First-principles data

Compound  Space group  Case  Method  Calculated band gap [eV]
ordered BeS0.5Se0.5  I-42d, #122  at a pressure of 4 GPa  HSE06 hybrid DFT  3.62
Zr3Mg2O8  C2/m, #12  -  r2SCAN+D3(BJ)-ATM  4.38